| formula | system | method | remark | net growth per cycle (GPC) of Si at 100 °C [atoms/nm²] | net growth per cycle (GPC) of Ti at 100 °C [atoms/nm²] | net growth per cycle (GPC) of Si at 200 °C [atoms/nm²] | net growth per cycle (GPC) of Ti at 200 °C [atoms/nm²] | net growth per cycle (GPC) of Si at 300 °C [atoms/nm²] | net growth per cycle (GPC) of Ti at 300 °C [atoms/nm²] |
|---|---|---|---|---|---|---|---|---|---|
| thermal ALD of TiSi2 on Si/Ti-terminated C54-TiSi2(131) (axes a < b < c) from TiF4, then SiH4 | doses: 10 Pa for 2 s then 100 Pa for 10 s, with 5 s purges | a mean-field microkinetic model on r2SCAN+rVV10//rev-vdW-DF2 (worse than guessing on published processes) | this model missed its lab check; some by-products' volatility is assumed; saturation is unsure, as dense layers rebuild the surface; no growth of TiSi2; that may be false, as this functional puts deposition too far uphill | 0.00 | 0.00 | 0.00 | 0.00 | 0.00 | 0.00 |